Computed values

TmCo2Ge2 [I4/mmm] by r²SCAN -> calculated E$_g$ 0.00 eV